DFT results

rev-vdW-DF2 run on HCOO adsorbed on Rh(111) precovered with 1.3 hfac per nm², 1.57 nm² cell, hfac: hexafluoroacetylacetonate finished: shortest bond from adsorbate O to surface Rh = 2.07 Å, O-C bond length within the adsorbate = 1.27 Å, C-H bond length within the adsorbate = 1.10 Å